Calculated properties

[DFT (r2SCAN)] Si dangling bond (backed by one Ge, one O and one Si) near the interface of HfO2/SiO2 on Si0.75Ge0.25(001) strained to Si, 0.6 Å into the Si0.75Ge0.25 from interface 1, the upper (001) face of Si0.75Ge0.25 against SiO2, total charge +1, reaction: Si-H → bare Si + H in a nearby bond (remark: one path at one site in one model; only H's modes are counted; the same calculation in HSE06 missed its lab check): ZPE correction to the forward barrier (H) = -0.077 eV, ZPE correction to the forward barrier (D) = -0.055 eV, ZPE correction to the reverse activation energy (H) = -0.060 eV, ΔZPE of the reverse barrier with deuterium = -0.042 eV, zero-point vibrational energy (ZPVE) correction to the energy of reaction, with H = -0.018 eV, reaction-energy shift from zero-point motion for ²H = -0.012 eV
[B2GP-PLYP-D3(BJ)//ωB97X-D3(BJ)] gas-phase dissociation GaH2(SMe) → GaH(SMe) + H (remark: not checked against measurements): dissociation energy at 0 K = 3.29 eV
[r²SCAN+rVV10] a-SiO2 (4.1 OH/nm²), reaction [C2H3O2]* + MoF6 → F* + [C2H3O2]MoF5 at a full inhibitor layer of acetic acid (bound by AcOH + OH* → C2H3O2* + H2O; 3.4 per nm²), less one molecule per cell,, 1.45 nm² of surface per supercell (remark: not checked against measurements; from a constrained structure, not a true saddle; one patch of a glass that a learned potential made; the slab has a lower form): TS energy relative to separated reactants = 0.32 eV, Ea from the adsorbed state = 0.73 eV
[r²SCAN+rVV10] w-CoO(0001) with a bridging OH density of 5.7 × 10¹⁴ cm⁻² (Co native oxide model), reaction HfCl4 → HfCl3* + Cl* at a full inhibitor layer of aniline (bound by aniline + OH* → C6H6N* + H2O; 3.6 per nm²), less one molecule per cell,, 1.40 nm² of surface per supercell (remark: not checked against measurements): TS energy relative to separated reactants = -2.46 eV, Ea from the adsorbed state = 0.29 eV, ΔETS = ETS(with inhibitor) − ETS(without inhibitor), best site on each surface = 0.31 eV, reaction energy before product desorption, relative to the separated reactants = -2.54 eV
[DFT-PBEsol] O_N substitution in the TiN(001)/amorphous SiO2/TiN(001) sandwich containing 1.7 extra O per nm², electrode termination layer at interface 1, number of Ti neighbours = 5, sheet density 8.6×10¹³/cm² (remark: one site in one model; not checked against measurements): E_f(EF,electrode) relative to molecular O2 and molecular N2 = -2.23 eV
[r²SCAN+rVV10] copper (100) surface with a quarter of its top-layer atoms replaced by zinc (remark: the added element's arrangement is assumed): d-band center εd (top-layer Cu, vs. EF) = -2.63 eV, d-band center εd (top-layer Zn, vs. EF) = -7.28 eV
[a collision-limit estimate on PBE0-D3(BJ)] gas-phase reaction GeMe3(NCO) → GeMe3 + NCO (remark: not checked against measurements): log10 k∞ (s⁻¹), upper bound, 200 °C = -30.0, log10 k∞ (s⁻¹), upper bound, 300 °C = -21.6, log10 k∞ (s⁻¹), upper bound, 400 °C = -15.7
[RPBE//r²SCAN+rVV10] initially bare Ru(0001), after adsorbing 11.9 Br per nm², removal of one surface atom as RuBr2(g), 0.76 nm² cell (remark: not checked against measurements; a rebuilt layer, which a real surface needn't reach; an upper bound): removal energy of the most easily removed site found, with surface species providing any ligands = 1.52 eV
[r²SCAN+rVV10] Au4 cluster on defective freestanding 1L-MoS2, with 1 of every 16 top-face S atoms missing, lowest-energy geometry found, no chemical reaction with the support (remark: this method missed its lab check): energy per atom relative to the bulk metal = 1.11 eV, Eb/n relative to isolated gas-phase atoms (positive = bound) = 2.71 eV
[r²SCAN+rVV10] isolated slab with 5 metal-atom layers built from bulk antipolar Pbca HfO2 in the (100) orientation, indices based on a 10.0 × 5.2 × 5.0 Å unit cell, bare surfaces (remark: the same calculation in HSE06 missed its lab check; the k-mesh can miss a band edge): ionization energy from the bulk VBM at the surface with the higher vacuum level = 7.98 eV, ionisation energy from the bulk band edge (face with the lower vacuum level) = 7.73 eV
[r²SCAN+rVV10] Ca/Ta co-substituted wurtzite AlN with cation-site fractions of 8.33% Ca and 4.17% Ta, relaxed lattice parameters and positions (zero stress), one Al42Ca4Ta2N48 SQS, no configurational averaging: effective coordination number of nitrogen = 3.8, average bond length lav of N = 1.906 Å
[DFT (r2SCAN)] amorphous GaZnO_x (Ga/Zn = 2/1), Ga atom (neighbours O at 1.84, 1.85, 1.85 and 1.90 Å; nearest metal Ga at 3.03 Å; 4.43 Å from the defect) at an O vacancy (charge +1; the missing O was bonded to 3 Ga; nearest metals Ga at 1.5 Å, Ga at 2.0 Å, Ga at 2.9 Å, Zn at 3.4 Å and Ga at 3.5 Å) (remark: a learned potential made the glass; this form is never the stable one in HSE06): s-projected atomic spin population (PAW sphere) = 0.003 electrons, on-site p spin magnetisation within the PAW radius = 0.004 electrons, d-orbital spin population in the atom's PAW sphere = 0.002 electrons
[r²SCAN+rVV10] tetragonal (P42/nmc) ZrO2 with In on 6.25% of the cation sites and compensating vacancies on 1.56% of the O sites, clamped to the polar phase's (001) plane at -2% biaxial strain, in its own lowest orientation, one quasi-random Zr30In2O63 cell (remark: not checked against measurements): shortest edge length of the pseudo-cubic unit cell = 4.968 Å, length of the middle pseudocubic axis = 5.126 Å, largest pseudocubic lattice parameter = 5.164 Å
[transition-state theory on r²SCAN-D4//PBE0-D3(BJ)] gas-phase reaction Si(iPr)4 → SiH(iPr)3 + propene (remark: not checked against measurements): log10 of the high-pressure-limit unimolecular rate constant k∞ in s⁻¹ at 200 °C = -24.6, log10 of the high-pressure-limit unimolecular rate constant k∞ in s⁻¹ at 300 °C = -17.8, log10 of the high-pressure-limit unimolecular rate constant k∞ in s⁻¹ at 400 °C = -13.1
[r²SCAN+rVV10] clean AlN(000-1) with a 2×2 Al-adatom reconstruction, neutral Ga atom on Al's site, slab model with a 1.00 nm² lateral cell (remark: this method missed its lab check): segregation energy from the sixth atomic layer to an adatom's place (negative if favourable) = -0.39 eV, segregation energy from the 6th to the 2nd atomic layer, negative if favorable = -0.09 eV, ΔE(6→4), negative when favorable = 0.00 eV
[PBEsol + Landauer transport] fcc rhodium(111) electrodes sandwiching roughly 15 Å of melt-quenched TiN, lowest-energy of 3 small samples, listed bottom to top, close-packed rows parallel, both leads aligned (remark: the same calculation in r2SCAN missed its lab check on sharp joins of pure metals; a learned potential made the glass; the film is partly ordered): resistance–area product (RA) = 6.01 fΩ m², mean reflection coefficient for electrons = 93.0 %, area-normalized Landauer conductance = 0.1546 ×10¹⁵ S/m²